Computed values

r²SCAN+rVV10 gives CLYC (Cs$_2$LiYCl$_6$) a one-dimensional rms displacement of Cs atoms at 298 K of 0.150 Å, a one-dimensional rms displacement of Li atoms at 298 K of 0.174 Å, a one-dimensional rms displacement of Y atoms at 298 K of 0.107 Å and a one-dimensional rms displacement of Cl atoms at 298 K of 0.149 Å.